PBEsol predicts that Nb2V3Al (R-3m) (ε_biax = +2.4% in the (11-20) plane) (remark: without LO-TO splitting) has a top zone-centre optical mode of 426 1/cm.

r²SCAN predicts that pyrochlore Lu2Ti2O7 (Fd-3m) (ε_biax = -0.5% in the (001) plane) has a volume of 11.3 Å^3/atom.

PBEsol gives VNi2Sn (Fm-3m) (cell parameters taken from NbNi2Sn) an average DOS within approximately ±0.2 eV of the Fermi level of 1.356 states/eV per atom, an average Fermi velocity of 1.816 10⁵ m/s, a spin polarization P close to the Fermi level of 47.57 % and a largest atomic spin magnetic moment of 0.887 μB.

r²SCAN+SOC predicts that BaMgZn2 (Amm2) has a ΔH_f of -0.10 eV/atom.

PET-MAD-S 1.6 (machine-learned potential) predicts that Hf3Ga5 (Pmmm) has a ΔH_f of -0.48 eV/atom.

HSE12 gives ZnBr3 (C2) a volume of 36.6 Å^3/atom.

LDA gives SrCu4P2 (R-3m) a volume of 14.8 Å^3/atom.

vdW-DF-C09 gives NbVMn2 (Fm-3m) an average DOS within approximately ±0.2 eV of the Fermi level of 0.387 states/eV per atom.

PBEsol+SOC predicts that FeCuO (P4/nmm) (remark: not the ground state) has a net spin moment of 1.02 μB per atom.

SCAN gives ScBa2TaO6 (Amm2) (remark: doubtful: it includes the strain energy of another functional's geometry) a ΔH_f of -3.49 eV/atom.

r²SCAN+rVV10 predicts that VSn2Se4Te2 (C2/m) (on the lattice of VPt2Se4Te2) has a wavenumber of the lowest-lying optical phonon at the Brillouin zone centre (negative if imaginary) of 28.49 1/cm.

PBEsol predicts that BaRaZrSnO6 (F-43m) has an incompressibility of 157 GPa.